Simulation summary

MnGaMoO6 (P42nm, tetragonal); r2SCAN+U; on-site magnetic moment m_Mn 2.73 μB; on-site magnetic moment m_Mo 0.57 μB
MnCr2HfS6 (R3, rhombohedral); DFT-r2SCAN; on-site magnetic moment m_Mn -4.18 μB; on-site magnetic moment m_Hf -0.04 μB